Simulation summary

amorphous InGaZnO4, Zn atom (bonded to 4 O; 3.24 Å from the defect) at an O vacancy (charge 0; the missing O was bonded to 2 In, 1 Ga and 1 Zn; nearest metals In at 2.0 Å, In at 2.1 Å, Ga at 2.4 Å, Zn at 2.4 Å and In at 3.2 Å) by LAK on r²SCAN geometries (remark: such values missed their lab check; a learned potential made the glass) -> C_Q(⁶⁷Zn) 19.3 MHz